{"compound": "monoclinic Ba(IO3)2·H2O", "space_group": "C2/c", "method": "HSE06", "calculated lowest direct bandgap [eV]": 5.27, "calculated band gap with SOC [eV]": 5.17, "calculated spin-orbit-corrected direct band-gap energy [eV]": 5.22}